With HSE06 hybrid DFT, we obtain for Li incorporated on the Mg sublattice adjacent to a vacant Mg site in periclase (magnesium monoxide) (q = 0, S = 1/2, approximately C_2v symmetry) a summed spin population Σρ(Li) of 0.01 electrons, a summed spin population Σρ(Mg) of -0.01 electrons and a summed spin population Σρ(O) of 1.00 electrons.
With r²SCAN on HSE06 geometries, we obtain for Mg incorporated on the Si sublattice adjacent to an interstitial Li atom in quartz (silicon(IV) oxide) (P3_221, No. 154) (0 charge state, S = 1/2, symmetry close to C1) a summed spin population Σρ(Li) of 0.00 electrons, a summed spin population Σρ(Mg) of -0.01 electrons, a summed spin population Σρ(O) of 1.02 electrons and a summed spin population Σρ(Si) of -0.01 electrons.